Computed values

ZnO (zinc monoxide), complex formed by a Cu-for-Zn substitution and a N-for-O substitution (Cu$_{Zn}$–N$_{O}$), charge -1, C3v symmetry, local vibrational mode: the highest of 2, 2-fold degenerate; r2SCAN (remark: its lab check passed, but had no case like this; may lie within the host's longitudinal optical band); harmonic ¹⁴N → ¹⁵N isotope shift for the defect N atom: -16.4 1/cm
m-zirconium(IV) oxide, complex formed by a C-for-O substitution and a Ga-for-Zr substitution (C$_{O}$–Ga$_{Zr}$), charge +3, at a 3-fold site of O, C1 symmetry, local vibrational mode: the 2nd highest of 3; r2SCAN (remark: its lab check passed, but had no case like this); Δω$_{harm}$ (¹²C→¹³C at defect C): -31.7 1/cm
HfZrO4 (space group Pc), Ga on Hf's site next to Si on Hf's site, polar orthorhombic phase, Hf and Zr in alternate (001) planes, charge -1, C1 symmetry, local vibrational mode: the 3rd highest of 3; r2SCAN (remark: its lab check passed, but had no case like this); change in harmonic wavenumber when the defect's silicon-28 atom is replaced by silicon-30: -10.6 1/cm; harmonic wavenumber shift Δν for ¹⁸O-for-¹⁶O substitution at one oxygen atom 1.66 Å from the defect's silicon: -14.0 1/cm
zinc-blende ZnSe (space group F-43m), Li on Zn's site next to a vacancy of Se, charge -1, C3v symmetry, local vibrational mode: the only one, 2-fold degenerate; r2SCAN (remark: the structure may be metastable in r2SCAN); harmonic isotope shift for ⁷Li → ⁶Li substitution at the defect Li site: 28.4 1/cm